Calculated properties

Task: estimate the r²SCAN result for TiPdGe (Pnma) (r2SCAN structure, axes b < a < c) (remark: its Fermi surface is small, so slight doping could change this greatly).
Answer: average carrier speed at the Fermi level 2.19 ×10⁵ m/s

Q: What does LAK give for LiIr (P-6m2) (r2SCAN structure)?
A: The average carrier speed at the Fermi level is 8.25 ×10⁵ m/s.